Computed values

O vacancy with added H near the amorphous SiO2/amorphous InGaZnO4 interface (model 2), a-InGaZnO4 side of interface 1, d = 2.3 Å by DFT-HSE06 (remark: one site in one model) → M_tot (spin) for charge state +1 0.00 μ_B, d_min of the H atom (bond to Zn, q = +1) 1.746 Å, IAO partial charge on H (charge state +1) -0.34 e
a C vacancy near the interface of SiO2 on 4H-SiC(11-20), 3.8 Å into the 4H-SiC from interface 2, at a site bonded to 4 Si by DFT-HSE06 (remark: one site in one model) → M_tot (spin) for charge state 0 0.00 μ_B, minimum Si–Si distance across the vacancy (q = 0) 2.42 Å
antimony atom replacing selenium in a free-standing 1T-PtSe2 monolayer by DFT-HSE06 (remark: such sites, shapes and spins missed their lab check) → total spin magnetisation (q = +1) 2 μ_B, d(Sb–Pt) to the nearest neighbour at q = +1 2.66 Å, q_Bader(Sb), charge state +1 0.79 e, total spin magnetisation (q = 0) 1 μ_B, d(Sb–Pt) to the nearest neighbour at q = 0 2.61 Å, q_Bader(Sb), charge state 0 0.74 e
B on S's site in free-standing monolayer 2H-MoS2 by DFT-HSE06 (remark: such sites, shapes and spins missed their lab check) → total spin magnetisation (q = -1) 0.0 μ_B, d(B–Mo) to the nearest neighbour at q = -1 2.10 Å, q_Bader(B), charge state -1 -0.25 e
an N vacancy near the interface of pseudomorphic Al0.25Ga0.75N on GaN(0001), 0.9 Å into the GaN from interface 2, the N face, (000-1), of GaN against Al0.25Ga0.75N, at a site bonded to 1 Al + 3 Ga by DFT-HSE06 (remark: one site in one model) → M_tot (spin) for charge state -1 0.00 μ_B, minimum Ga–Ga distance across the vacancy (q = -1) 2.65 Å
an adatom of S on free-standing monolayer h-BN by DFT-HSE06 (remark: such sites, shapes and spins missed their lab check) → total spin magnetisation (q = +1) 1 μ_B, d(S–N) to the nearest neighbour at q = +1 1.78 Å, q_Bader(S), charge state +1 0.37 e, total spin magnetisation (q = 0) 0.0 μ_B, d(S–N) to the nearest neighbour at q = 0 1.87 Å, q_Bader(S), charge state 0 -0.23 e
free-standing graphene sheet with one Se atom on it and a V6 pore (one missing hexagon) whose 6 edge atoms are replaced by N, at the landing position by rev-vdW-DF2 on r²SCAN+rVV10 geometries → net spin moment 0.00 μ_B
Y_Te defect in a free-standing 2H-MoTe2 monolayer by DFT-HSE06 (remark: such sites, shapes and spins missed their lab check) → total spin magnetisation (q = -1) 0.0 μ_B, d(Y–Mo) to the nearest neighbour at q = -1 2.92 Å, q_Bader(Y), charge state -1 1.48 e